[RPBE//r2SCAN+rVV10] Ag(111) slab, initially bare, with Br surface coverage of 4.6 atoms per square nanometre, removal of one surface atom as Ag(g), lateral cell area of 0.86 nm² (remark: not checked against measurements; an upper bound): ΔE_removal at the most favorable site found, with any ligands drawn from the surface = 2.20 eV
[HSE06-D3(BJ) on r2SCAN+rVV10 geometries] lone H atom on a substrate-free monolayer of hexagonal BN with one vacant B site (remark: r2SCAN+rVV10 missed the one such barrier measured; the top is no saddle, but the path's highest minimum; only between two bound sites, not for getting free; leaving the opening costs more; partly strain, at r2SCAN+rVV10's lattice constant): Ea for sheet penetration from the landing site = 0.00 eV
[r2SCAN meta-GGA] rutile stannic oxide, S dopant on an O site (S_O), net magnetization 0 μB (q = +2), 1 μB (q = +1), metastable geometry for q = +2 (remark: one charge is never the lowest (negative U); one vibration describes it poorly; from an extrapolated curve; such values missed their lab check): Huang–Rhys factor in charge state +2, starting from the geometry of charge state +1 = 62, Huang–Rhys factor in charge state +1, starting from the geometry of charge state +2 = 92
[r2SCAN+rVV10//rev-vdW-DF2] SiH2I2(ads) → SiHI2(ads) + H(ads) over Cp-precovered (1.9 per nm²) Co/Si-terminated CoSi(100), simulation cell of 1.56 nm² in the surface plane (remark: not checked against measurements; it may split as it lands; the slab's lower magnetic state isn't used): reaction energy with each species adsorbed separately = -0.13 eV